| formula | space group | system | functional | remark | EA [eV] |
|---|---|---|---|---|---|
| monoclinic Ga4SeS3 | Cm, #8 | sheet, 1-layer | r²SCAN+rVV10 | doubtful | 3.59 |
| FeS2 | - | (001) film, about 8 Å thick | DFT-r2SCAN | - | 4.24 |
| beta-GaAlO3 | C2/m | (100) surface, 5.9 Å film | PBE+D3(BJ) | - | 3.85 |
| CuPt-type Ga2AsSb(11-20) surface | - | film 6.4 angstroms in thickness | DFT-PBE | - | 4.61 |
| rhombohedral NbTaLi2O6(11-20) surface | R-3, #148 | film 5.2 angstroms in thickness | HSE06@PBE | doubtful: the cells may differ in a second way, such as a distortion that only some of them made, so their differences needn't come from the stated change | 2.28 |
| rhombohedral BAlP2(11-20) surface | R3m, #160 | film 3.5 angstroms in thickness | revTPSS | - | 4.02 |
| rhombohedral In2CTe(11-20) surface | R3m, #160 | film 6.0 angstroms in thickness | PBE+D4 | - | 4.35 |
| SnTe2 | Pa-3 | (001) surface, 14.9 Å film | DFT-PBEsol | - | 4.01 |